DFT results

We ran HSEsol on BaYSbS4 (#62) and found that its formation energy per atom is -1.66 eV/atom.
When ScHO (#14) is calculated with r²SCAN+rVV10, the formation energy per atom is -2.40 eV/atom.
We ran r²SCAN+U on Mn2PtO6 (#162) and found that its formation energy per atom is -1.44 eV/atom.
When Rh3Sn2Bi (#191) is calculated with r2SCAN, the formation energy per atom is -0.38 eV/atom.
When Ti2NbGaH (#123) is calculated with r2SCAN, the formation energy per atom is -0.40 eV/atom.
We ran r2SCAN on C14 ScMn2 (#194) (spin polarization neglected) and found that its formation energy per atom is 0.20 eV/atom.
When K2Li2BaBi2 (#166) is calculated with HSE06+D3, the formation energy per atom is -0.73 eV/atom.
When PtTe3 (#12) is calculated with r²SCAN+rVV10, the formation energy per atom is -0.20 eV/atom.